Computed values

Within r2SCAN meta-GGA, ZrZnCu$_2$SSe$_3$ (space group P1) is found to have a mass density of 5.159 g/cm3, an avg. NN distance r$_{NN}$ of 2.362 angstrom, a lattice parameter a of 5.565 angstrom, a cell length b of 5.643 angstrom, a unit-cell edge length c of 6.894 angstrom and a mean distance between the zirconium site and the 4 closest atoms of 2.529 angstrom.
CrRbSe$_2$O$_8$ (space group P$\bar{3}$) was studied in r2SCAN meta-GGA, where its mass density equals 3.851 g/cm3, its avg. NN distance r$_{NN}$ equals 1.791 angstrom, its lattice parameter a equals 4.963 angstrom, its unit-cell edge length c equals 8.560 angstrom and its mean distance between the selenium site and the 4 closest atoms equals 1.656 angstrom.